{"compound": "nitrogen vacancy (V_N) in the vicinity of the Si4O5N2/Si(001) interface", "system": "a-Si4O5N2 side, 1.9 Å from interface 2, site with 3 Si nearest neighbors", "method": "DFT-HSE06", "remark": "one site in one model; this method missed its lab check", "isotropic 29Si hyperfine splitting constant of the atom bearing the most spin density, in the 0 charge state [MHz]": -547.2}
{"compound": "Si dangling bond (backed by three Si) near the interface of HfO2/nitrided SiO2 on Si(001)", "system": "1.1 Å beneath the top (001) surface of Si in contact with SiO2, interface 1", "method": "DFT-HSE06", "remark": "one site in one model; this method missed its lab check", "isotropic 29Si hyperfine splitting constant of the atom bearing the most spin density, in the 0 charge state [MHz]": -152.9}
{"compound": "Si vacancy defect near the (110) Si/SiO2 interface", "system": "site with 4 bonded Si neighbours, 2.9 Å into Si from interface 1", "method": "DFT-HSE06", "remark": "one site in one model; this method missed its lab check", "isotropic 29Si hyperfine splitting constant of the atom bearing the most spin density, in the +1 charge state [MHz]": -127.5}
{"compound": "V_O near the interface of SiO2 and Si3N4, with SiO2 on top", "system": "a-SiO2 side, 2.6 Å from interface 2, site with 2 Si nearest neighbors", "method": "DFT-HSE06", "remark": "one site in one model; this method missed its lab check", "isotropic 29Si hyperfine splitting constant of the atom bearing the most spin density, in the +1 charge state [MHz]": -1196.6}